Calculated properties

Compound  Symmetry  Theory  Shear modulus [GPa]  Young's modulus [GPa]  Poisson ratio  Density [g/cm³]  Hydrostatic bulk modulus [GPa]  Universal anisotropy index
Zr4CoN2 (zirconium cobalt nitride)  #63  DFT-r2SCAN  112  277  0.24  7.14  178  0.05